Computed values

crystal & symmetry & case & theory & remark & result \\
\hline
ZrScGe & No. 129 & - & r²SCAN & - & theoretical band gap E$_{g}$ 0.0 eV \\
Al$_{4}$NSb$_{3}$ & No. 121 & - & LDA & - & lowest ω$_{opt}$(Γ) (< 0 if imaginary) 81.85 1/cm \\
SbAs$_{3}$S$_{2}$Se$_{4}$ & No. 8 & - & rVV10 & - & V/N 24 Å³/atom \\
CdMg$_{3}$O$_{4}$ & No. 12 & - & PET-MAD-S 1.6 (machine-learned potential) & - & lowest ω$_{opt}$(Γ) (< 0 if imaginary) 151.2 1/cm; directionally averaged lattice thermal conductivity κ$_{L}$ at 300 K 7.314 W/(m K); orientation-averaged phonon thermal conductivity at 300 K for isotopically pure material 7.480 W/(m K) \\
CsFrAt$_{2}$ & No. 123 & - & HSE06 & - & energy of mixing ΔE$_{mix}$ (reference states: FrAt and CsAt, both in space group Pm-3m) 0.744 meV/atom \\
BiNaTe$_{2}$ & No. 166 & - & PET-MAD-S 1.6 (machine-learned potential) & - & lowest ω$_{opt}$(Γ) (< 0 if imaginary) 61.47 1/cm \\
CuSr$_{2}$O$_{4}$ & No. 139 & at a pressure of 16 GPa & PET-MAD-S 1.6 (machine-learned potential) & - & lowest ω$_{opt}$(Γ) (< 0 if imaginary) 151.6 1/cm \\
AuSn2Sb & R-3m & - & PET-OMAD-S (machine-learned potential) & - & formation energy from the elements -0.1 eV per atom \\
Nb$_{2}$MoN$_{3}$ & No. 194 & - & PBEsol & - & room-temperature resistivity 30 μΩ·cm \\
CrMo$_{3}$ZrHf & No. 160 & - & HSEsol+SOC & - & theoretical band gap E$_{g}$ 0.0 eV \\
K4SeS5 & Cm & - & r2SCAN+D4 & - & mean electronic dielectric constant ε$_{∞}$ 4.003; polarization-averaged long-wavelength refractive index 2.001 \\
CaSrO$_{2}$ & No. 166 & biaxial ε$_{∥}$ = -4.5%, (11-20) plane & LAK & - & theoretical smallest valence-to-conduction band gap at the same k-point 4.010 eV \\
Nb$_{4}$C$_{2}$SnS & No. 187 & - & LDA & - & mean density of states in a window of roughly ±0.2 eV centred on E$_{F}$ 0.443 states/eV per atom \\
tungsten hexachloride & No. 148 & at a pressure of 8 GPa & TASK & - & theoretical band gap E$_{g}$ 1.8 eV \\
V3SnC2 & P63/mmc & - & PBEsol & - & formation energy from the elements -0.5 eV per atom \\
barium aluminum niobate & No. 225 & - & HSE06 & - & theoretical band gap E$_{g}$ 4.5 eV \\
vacancy-ordered double perovskite rubidium hexachloroplatinate & - & - & TPSS & - & theoretical band gap E$_{g}$ 2.2 eV \\
Ca$_{5}$OSe$_{4}$ & No. 119 & - & r2SCAN+D3(BJ) & - & V/N 29 Å³/atom \\
ZnKP & No. 187 & - & HSE06 & - & theoretical band gap E$_{g}$ 1.5 eV \\
Hg$_{5}$S$_{4}$Se & No. 160 & - & Stillinger-Weber (force field) & - & G$_{Hill}$ 22.96 GPa; isotropic Young's modulus in the Voigt–Reuss–Hill (VRH) scheme 61.60 GPa; elastic constant C$_{11}$ 98.54 GPa; elastic constant C$_{12}$ 49.87 GPa; elastic constant C$_{13}$ 46.10 GPa; elastic constant C$_{33}$ 101.7 GPa \\
Mg2SSe & P3m1 & - & r²SCAN & without LO-TO splitting & highest optical phonon frequency at Γ 336 1/cm \\
InCsCl$_{2}$ & No. 15 & - & rSCAN & doubtful: it includes the strain energy of another functional's geometry & formation energy from the elements -1.6 eV per atom \\
Ti$_{3}$ZrSb$_{2}$P$_{2}$ & No. 156 & - & optB86b-vdW & - & V/N 19 Å³/atom \\
Mo$_{4}$S$_{7}$Te & No. 160 & - & PET-OMat-S (machine-learned potential) & - & formation energy from the elements -0.6 eV per atom \\